Computed values

At the HSEsol level, SrSn₃S₄ (#6) shows a computed minimum direct band gap of 1.03 eV, a computed SOC-corrected band gap of 0.92 eV, a density of 4.89 g/cm^3 and an E_hull (compound itself excluded from the hull) of 33 meV per atom. At the r²SCAN+rVV10 level, CIPS (CIPS) (#9) shows a net spin moment of 0.0 μB/atom. According to derived from AMSET without the carriers' screening of phonons (r²SCAN's bands fitted to HSE06's, with spin-orbit coupling), and from the phonons' Boltzmann equation (r²SCAN), CaAg₂GeS₄ (#111) has a ZT_max (n-type, T = 600 K, κph scaled from 300 K) of 0.653. At the r2SCAN meta-GGA level, Zr₄RhSi (#97) shows a G-modulus of 37 GPa and a modulus of elasticity in tension of 101 GPa. At the full matrix elements in PBEsol, on HSE06's bands level, Rb₂Ag₂SnTe₄ (#42) shows a μn computed using full matrix elements of 110 cm² V⁻¹ s⁻¹ and a mobility of holes computed using the full matrix elements of 50 cm² V⁻¹ s⁻¹. According to r²SCAN+U, ErCrO4 (I41/amd) (remark: 4f moments left out) has a net spin moment of 0.2 μB/atom. According to r2SCAN meta-GGA, Zr5Si2Sb2 (Cmce) has a volume per atom of 21 Å^3/atom. According to DD-r²SCANH with spin-orbit coupling, Cd₂CP₂O₆Cl₂·5H₂O (#2) has a difference between the lowest direct and fundamental band gaps (E_dir − Eg) in DD-r2SCANH of 0.22 eV. According to r²SCAN+rVV10, Zn2TeSe (P-4m2) (temperature: 300, grain: 1) has a lattice thermal conductivity along [001] at 300 K obtained by solving the BTE with r2SCAN force constants of 12.40 W m-1 K-1. According to r²SCAN with independent particles and HSE06's gap, at long wavelengths, BaYCuS₃ (#63) (gap: HSE06, wavelength: 589, thickness: 500) has a n(0) (IPA) of 2.401 and an IPA birefringence Δn(0) in the static limit of 0.075. At the r2SCAN meta-GGA level, NaBa2ReO6 (I4/m) shows a computed E_gap of 2.4 eV. At the r2SCAN meta-GGA level, Li4CaGa (Imma) (remark: relaxed again into space group Imma) shows a resistivity ρ at 300 K of 34 μΩ cm.